Calculated properties

crystal & space group & theory & average electron effective mass [m_e] \\
\hline
tetragonal ordered Sr$_{0.5}$Ca$_{0.5}$ZrO$_{3}$ & #123 & mBJ & 0.61 \\